Calculated properties

rVV10 gives In substituting for Au (next to 6 Ga and 3 Zn) in AuZnGa intermetallic (space group P31m) (on 1 of 9 sublattice sites) a density of states N(E) averaged over approximately E_F ± 0.4 eV of 0.320 states/eV per atom.
LAK predicts that a neutral missing As atom in SbAs (space group R3m) (supercell of 32 atoms) has a density of states N(E) averaged over approximately E_F ± 0.4 eV of 0.251 states/eV per atom.
LDA predicts that a neutral Sb antisite on the In site (next to 3 P and 1 Sb) in ordered InP0.5Sb0.5 (space group P3m1) (supercell of 36 atoms) has a density of states N(E) averaged over approximately E_F ± 0.4 eV of 0.091 states/eV per atom.
r²SCAN gives a neutral missing Si atom in niobium silicide NbSi2 (space group P3212) (supercell of 27 atoms) a density of states N(E) averaged over approximately E_F ± 0.4 eV of 0.331 states/eV per atom.
PW91 gives C substituting for N (next to 6 W) in tantalum tungsten nitride TaW2N3 (space group Amm2) (-1.5% biaxial strain in the (100) plane ({0001} of the parent hexagonal lattice), 16.7% C doping) a density of states N(E) averaged over approximately E_F ± 0.4 eV of 0.341 states/eV per atom.
PBE gives Se substituting for As (8-fold site) in rubidium cadmium arsenide RbCd4As3 (space group R-3m) (on 1 of 12 sublattice sites) a density of states N(E) averaged over approximately E_F ± 0.4 eV of 0.102 states/eV per atom.
WC gives ordered Cs0.25K0.5Na0.25 (space group P4/mmm) a density of states N(E) averaged over approximately E_F ± 0.4 eV of 0.850 states/eV per atom.
r²SCAN predicts that C2Si3 (space group Cm) has a density of states N(E) averaged over approximately E_F ± 0.4 eV of 0.108 states/eV per atom.
PBEsol predicts that Pb substituting for Bi in Rh2Bi intermetallic (space group Fm-3m) (on 1 of 8 sublattice sites) has a density of states N(E) averaged over approximately E_F ± 0.4 eV of 0.576 states/eV per atom.
RPBE predicts that a neutral Mg-on-Zr antisite in MgCu2ZrC2 (space group P4/mmm) (24-atom cell) has a density of states N(E) averaged over approximately E_F ± 0.4 eV of 0.434 states/eV per atom.
RPBE gives a neutral Ge antisite on the Si site (4-fold site) in Si2CGe (space group R3m) (supercell of 28 atoms) a density of states N(E) averaged over approximately E_F ± 0.4 eV of 0.254 states/eV per atom.
vdW-DF2 predicts that As substituting for Se (next to 3 Ta) in tantalum tin selenide TaSnSe4 (space group P-3m1) (dopant: As, 6.25%) has a density of states N(E) averaged over approximately E_F ± 0.4 eV of 0.441 states/eV per atom.
PBEsol predicts that Sn substituting for Mo (site 1 of 2) in ordered Mo0.5W0.5N (space group P-6m2) (dopant: Sn, 16.7%) has a density of states N(E) averaged over approximately E_F ± 0.4 eV of 0.465 states/eV per atom.
PBEsol gives a neutral missing F atom in rubidium silver fluoride RbAgF3 (space group Pm-3m) (supercell of 35 atoms) a density of states N(E) averaged over approximately E_F ± 0.4 eV of 0.258 states/eV per atom.
r²SCAN gives B substituting for N (next to 2 Ti and 4 Zr) in ordered Zr0.5Ti0.5N (space group P2/m) (on 1 of 16 sublattice sites) a density of states N(E) averaged over approximately E_F ± 0.4 eV of 0.352 states/eV per atom.
PBE gives the strontium copper arsenide SrCu4As2 (space group R-3m) a density of states N(E) averaged over approximately E_F ± 0.4 eV of 0.223 states/eV per atom.
SCAN predicts that MoWCSi (space group P31m) has a density of states N(E) averaged over approximately E_F ± 0.4 eV of 0.400 states/eV per atom.
LDA gives ordered Sn0.5Si2Ge0.5C2 (space group Cm) a density of states N(E) averaged over approximately E_F ± 0.4 eV of 0.089 states/eV per atom.
r²SCAN gives ZrPtSiGe (space group Pmn21) a density of states N(E) averaged over approximately E_F ± 0.4 eV of 0.371 states/eV per atom.
PBEsol gives Co substituting for Ni in NiCuAl3 (space group P3m1) (16.7% Co) (remark: doubtful: the k-mesh, or the interpolation on it, may be too coarse) a density of states N(E) averaged over approximately E_F ± 0.4 eV of 0.214 states/eV per atom.
LDA (VWN) predicts that Nb3VSe4Te4 (space group P3m1) has a density of states N(E) averaged over approximately E_F ± 0.4 eV of 0.778 states/eV per atom, a spin polarisation near the Fermi level of -0.96 % and a maximum atom-resolved spin moment of 0.199 μB.
r²SCAN predicts that Li substituting for Ag (next to 4 Ag and 8 In) in Ag3In2Sn intermetallic (space group P4/mmm) (dopant: Li, 16.7%) has a density of states N(E) averaged over approximately E_F ± 0.4 eV of 0.310 states/eV per atom.
r²SCAN predicts that the scandium manganese sulfide Sc2MnS3 (space group Immm) (remark: not the ground state) has a density of states N(E) averaged over approximately E_F ± 0.4 eV of 0.439 states/eV per atom, a spin polarisation near the Fermi level of -13.19 % and a maximum atom-resolved spin moment of 4.190 μB.
PBE gives ordered Ta0.5Nb0.5C (space group P4/mmm) a density of states N(E) averaged over approximately E_F ± 0.4 eV of 0.337 states/eV per atom.
PBEsol predicts that Fe substituting for Cr in α-Sr2CrO4 (space group I4/mmm) (on 1 of 5 sublattice sites) has a density of states N(E) averaged over approximately E_F ± 0.4 eV of 0.415 states/eV per atom, a spin polarisation near the Fermi level of 61.17 %, a net spin magnetization integrated over the cell of 10.96 μB and a maximum atom-resolved spin moment of 2.666 μB.
PBE predicts that the hafnium zirconium tantalum silicide Hf2ZrTaSi8 (space group C222) has a density of states N(E) averaged over approximately E_F ± 0.4 eV of 0.251 states/eV per atom.
In the lab, Ni3Fe (Pm-3m) shows an ordered moment of 2.97 μB (Cu3Au type (L1_2), for Fe, 298 K, neutron diffraction and magnetization). PBEsol gives L12 Ni3Fe (space group Pm-3m) a density of states N(E) averaged over approximately E_F ± 0.4 eV of 0.862 states/eV per atom, a spin polarisation near the Fermi level of -58.56 % and a maximum atom-resolved spin moment of 2.933 μB.
PBEsol gives the zirconium titanium nitride ZrTi2N3 (space group P-3m1) a density of states N(E) averaged over approximately E_F ± 0.4 eV of 0.369 states/eV per atom.
PBEsol gives TaWCo6 intermetallic (space group P-6m2) a density of states N(E) averaged over approximately E_F ± 0.4 eV of 0.927 states/eV per atom.
r²SCAN gives a neutral missing H atom in thorium copper hydride ThCu2H2 (space group P6/mmm) (supercell of 30 atoms) a density of states N(E) averaged over approximately E_F ± 0.4 eV of 0.461 states/eV per atom.
PBE gives the nickel bismuth phosphide NiBiP (space group Pca21) a density of states N(E) averaged over approximately E_F ± 0.4 eV of 0.456 states/eV per atom.
TPSS gives N substituting for C (site 2 of 4) in Ti3Nb3Al2C4 (space group P3m1) (25% N) a density of states N(E) averaged over approximately E_F ± 0.4 eV of 0.291 states/eV per atom.